DFT results

According to RPBE, the (100) surface of PdGeSb in #14 has a RPBE ΔE_ads(*N) of 1.44 eV.